Calculated properties

a shorted capacitor of tetragonal (P42/nmc) Hf0.5Zr0.5O2 (100) between Ta-ended TaN(111) electrodes, 8 cation planes thick, ordered alloy, clamped to the polar phase's lattice, pseudocubic indices, fourfold axis in the plane along the polar phase's long axis, rock-salt TaN strained to fit the film, abrupt single-domain model by PBEsol on r2SCAN+rVV10 geometries (remark: not checked against measurements; some inner layers became distorted; an electrode reconstructed; an electrode reconstructed in the reference capacitor) => energy difference ΔE with respect to the equivalent polar-film capacitor 18 meV per formula unit
titanium diboride in P6/mmm, gold diffusion by exchange with a vacancy, Ti-substitutional, in a pair with V_Ti, rich limits at Δμ_i = 0 or zero vacancy formation energy, whichever is reached first, without other compounds by PBEsol on r2SCAN geometries (remark: the same calculation in r2SCAN missed its lab check; may not be converged with the cell's size; an upper bound; diffusion in real samples may be far faster) => activation energy of diffusion with equilibrium vacancies, Ti-rich 10.47 eV, activation energy of diffusion with equilibrium vacancies, B-rich 7.08 eV
the aqueous oxidation of the In-Sb bond of InCl2(H2O)-SbH2 (a cluster model of InSb) by Br2, 3 further explicit waters, etchant at 1 mol/L, multistep oxidation by r2SCAN-D4/SMD//B3LYP-D4 (remark: this method missed its lab check; the vibrations don't confirm a saddle; includes the metal's uptake of water; the metal may hold too few waters) => relative free energy of TS2 at 25 °C (In-Sb cleavage, separated reactants taken as zero) -161.6 kJ/mol
isolated Au adatom on Zr(0001) by r2SCAN+rVV10 (remark: this method missed its lab check on metal adatoms; the slab's magnetism may be an artefact) => adatom adsorption energy, E_ads = E(slab+atom) − E(slab) − E(atom) -4.661 eV
the gas-phase ligand exchange ScBr3 + GeH4 → ScHBr2 + GeH3Br by r2SCAN-D4//ωB97X-D3(BJ) (remark: not checked against measurements) => heat of reaction ΔH at 298 K 157.5 kJ/mol
Si3H8* → SiH3SiHSiH3* + H* on O-precovered, Si-terminated tetragonal WSi2(112) (12.9 O/nm²), 1.24 nm² of surface per periodic cell by rev-vdW-DF2 (remark: not checked against measurements; the surface itself rearranges; it may split as it lands; may include a further rebuilding of the surface) => energy change of the surface reaction, each species adsorbed on its own -0.25 eV
bare Rh(111), Cl atom (bonded to 3 Rh of the surface) of the adsorbed product of the step WCl5 → WCl4* + Cl*, coverage 1.01 per nm² by r2SCAN ΔSCF on r2SCAN+rVV10 geometries (remark: its lab check passed, but had no case like this; the product may have lower forms) => Cl 2p3/2 binding energy (referenced to the Fermi level, calibrated to one measured line) 198.54 eV
interstitial O near the interface of amorphous La2O3 on amorphous SiO2, 1.8 Å into the amorphous La2O3 from interface 1, bonded to 4 La at charge +2, bonded to 4 La at charge -2 by HSE (remark: one site in one model; a metastable level; includes a wider rearrangement of the stack; the defect moves or rebonds away from this site; not converged with the cell's size; this method missed its lab check) => -1/-2 CTL referenced to the VBM of amorphous SiO2 3.20 eV, separation between the amorphous SiO2 conduction-band edge and the -1/-2 trap level, E_C − E_t 4.27 eV
Al3Y in P6_3/mmc, vacancy–carbon complex (V_Al–C_i) by RPBE + defect scattering theory (remark: not checked against measurements; probably only metastable against splitting into two defects; another form has nearly the same energy) => orientationally averaged specific residual resistivity (dilute limit) 34.8 μΩ cm per at.%
Ga-Zn-O in the amorphous phase (Ga:Zn at. ratio 5:1), O atom (bonded to 3 Ga; 2.81 Å from the defect) at an O vacancy (charge 0; the missing O was bonded to 2 Ga and 1 Zn; nearest metals Zn at 1.6 Å, Ga at 1.7 Å, Ga at 1.7 Å, Ga at 3.2 Å and Ga at 3.7 Å) by LAK on r2SCAN geometries (remark: such values missed their lab check; a learned potential made the glass) => electric quadrupole coupling constant C_Q of the O-17 nucleus 4.42 MHz
rutile (titania), titanium-site iridium (IrTi), charge +2, spin 3/2, about D2h symmetry, nucleus: O with 3 Ti at 1.93 to 2.00 Å, 3.5 Å from the atom with the most spin, mean of 4 alike by HSE (remark: the sign means little, as η is near 1) => e²qQ/h for ¹⁷O 1.53 MHz, asymmetry parameter of the electric-field-gradient (EFG) tensor 0.97
SiO2 on 4H-SiC(1-100), Si atom (bonded to 4 O at 1.61 to 1.66 Å; 3.1 Å from the defect's centre; 2.0 Å into the amorphous SiO2 from the interface) at a Si dangling bond (backed by three C) (charge -1; 0.2 Å into the 4H-SiC from the interface) in a stack by HSE06 ΔSCF (remark: atoms' shifts narrowly missed their lab check; one small model of the interface; the frozen core made Si's shifts 12% too large in test molecules) => ΔE_B(Si 2p) relative to the same atom in the defect-free system -0.79 eV
ordered In0.75Al0.25As in P-43m, indium-site strontium (SrIn), ordered alloy by HSE (remark: a further charge may be stable; a lower state may be missing; not checked against measurements) => q_max (stable charge states) 1 e, lowest thermodynamically stable charge state -1 e
interstitial In near the a-Al2O3/a-InGaZn4O7 interface, 4.5 Å into the amorphous Al2O3 from interface 2, bonded to 6 O at charge +3, bonded to 1 Al + 1 O at charge +1, Fermi level at the VBM of amorphous InGaZn4O7, against tetragonal In by r²SCAN (remark: one site in one model; not checked against measurements) => formation energy for a defect charge of +3 -4.20 eV, formation energy for a defect charge of +2 -1.45 eV, formation energy for a defect charge of +1 0.29 eV
CoCp2 adsorbed on bare NiSi(010), in the setting Pnma, whose b is the shortest axis, coverage 0.89 per nm², intact by rev-vdW-DF2 (remark: may include a relaxation of the slab itself; partly dissociated, with a bond stretched by over 18%; the thin slab distorts; the surface is metastable, as it has a lower form; a bond of the surface opens) => shortest bond from adsorbate Co to surface Si 2.29 Å
copper dialuminide in I4/mcm, Ar randomly substituted for Al, 6.2 defects per 100 lattice sites, i.e. 9% of the Al sublattice, static lattice, directionally averaged by LDA + Kubo-Greenwood on PBEsol geometries (remark: the lattice partly rebuilt itself on relaxing; a cell changed shape, which a film might not allow; not fully relaxed) => ρ_0 59.8 μΩ·cm, ratio of residual resistivity ρ_0 to defect content 9.7 μΩ cm per % of sites
hydrogenated amorphous silicon carbonitride (SiCN:H) with 21% H (modelled as Si46N32C26H28), reaction Si-N + H2 → Si-H + H-N of one molecule with one Si-N bond, at one 1.81 Å bond picked as typical, with the attacked Si bonded to 3 N and 1 C, and the leaving N to 3 Si at angles of 113° and 121° to the bond by transition-state theory on r2SCAN+rVV10 (remark: not checked against measurements; the glass is a bond-switching model; other bonds change too; this glass's gap and easiest reactions may be those of defects; no tunnelling or back reaction) => decadic logarithm of the rate coefficient in s⁻¹ for a molecule in the site neighbouring the bond at 400 °C -1.8, base-10 logarithm of the per-bond reaction rate in s⁻¹ under equilibrium with the gas phase (p = 1 bar, T = 400 °C) -12.4, decadic logarithm of the rate coefficient in s⁻¹ for a molecule in the site neighbouring the bond at 900 °C 4.0, base-10 logarithm of the per-bond reaction rate in s⁻¹ under equilibrium with the gas phase (p = 1 bar, T = 900 °C) -4.3
In-Ga-O in the amorphous phase (In:Ga at. ratio 1:5), O atom (neighbours Ga at 1.87 Å (which has 4 O), Ga at 2.06 Å (5 O), In at 2.12 Å (6 O)), undefected host, quenched structure no. 4, broadening width 1 eV, energies corrected to reproduce the experimental peak in ZnO by LAK with a full core hole on r2SCAN geometries (remark: such values missed their lab check; a learned potential made the glass) => O K-edge absorption threshold (taken at a cross-section of 0.25 Mb) 531.80 eV, normalized first moment of the O K-edge XAS spectrum over 528–548 eV 538.54 eV, X-ray absorption peak energy E_p (O K edge, 1st of 3 peaks) 533.6 eV, energy of the 2nd of 3 peaks in the O K-edge XANES 537.8 eV, energy of the 3rd of 3 peaks in the O K-edge XAS spectrum 540.5 eV
slab of Si(111) whose top-layer atoms are each capped with one H, etch step (*Si)Ge(OH)3 + H(g) → *Si• + GeH(OH)3(g) (H• breaking the last Ge-Si back bond, from the Ge side), computational cell spanning 1.15 nm² in the surface plane by HSE06-D3(BJ)//r2SCAN+rVV10 with a CCSD(T) cluster correction (remark: not checked against measurements) => ΔE_rxn with reactants and products at infinite separation -0.63 eV, ΔE (separated reactants → adsorbed products) -0.96 eV, desorption energy of the gas-phase product 0.33 eV
ordered Hf0.5Zr0.5O2 in Pc, oxygen-site sulfur (SO), O position, neighbour shell 2 Hf + 1 Zr averaging 2.11 Å, spin moment 1 μB at q = +3, 0 μB at q = +2, metastable at q = +2 by HISS (remark: one charge is never the lowest (negative U); such values missed their lab check) => photoluminescence linewidth at 0 K for recombination of a conduction-band electron with the defect in charge state +3 0.69 eV
α-cristobalite SiO2(101) with 4.9 single silanols per nm², Sb atom (in I2Sb; bonded to 2 I, and to O of the surface) of the adsorbed product of the step O-H* + SbI3 → O-SbI2* + HI, coverage 0.61 per nm² by r2SCAN+rVV10 (remark: the product may have lower forms) => smallest bonded Sb–I distance 2.74 Å, longest Sb–I bond length 2.81 Å, distance from adsorbate Sb to the bonded surface O atom 1.94 Å, z − z(top heavy atom of the adsorbate-free surface) 1.2 Å
polar orthorhombic (Pca21) HfO2 with Nd on 6.25% of the cation sites and compensating vacancies on 1.56% of the O sites, (111) film at 0% biaxial strain, one quasi-random Hf30Nd2O63 cell, uniform polarization reversal with the polar and spacer layers swapping roles by r2SCAN+rVV10 (remark: not checked against measurements) => polarisation switching barrier 68.5 meV per formula unit, energy of the switched state referenced to the as-built state, dopants staying on the same sites 24.3 meV per formula unit, P_s = ΔP/2 along the c axis 48.3 μC/cm², out-of-plane spontaneous polarization 28.1 μC/cm²
polar orthorhombic (Pca21) ZrO2 with Y on 3.12% of the cation sites and H on 1.56% of the anion sites, fully relaxed at zero stress, one Zr31YO63H special quasirandom structure, uniform switching path that exchanges the polar and spacer layers by HSE06 on r2SCAN+rVV10 geometries (remark: not checked against measurements) => polarisation switching barrier 43.0 meV per formula unit
α-Al2O3 in R-3c, C on O's site next to Ca on Al's site, charge 0, spin 1/2, about C1 symmetry, nucleus: O with 3 Al at 1.82 to 2.07 Å, 2.38 Å from the atom with the most spin by r2SCAN on HSE06 geometries (remark: this charge is never the stable one) => e²qQ/h for ¹⁷O 2.33 MHz, spin-up minus spin-down electron count in the atom's Voronoi cell 0.119 electrons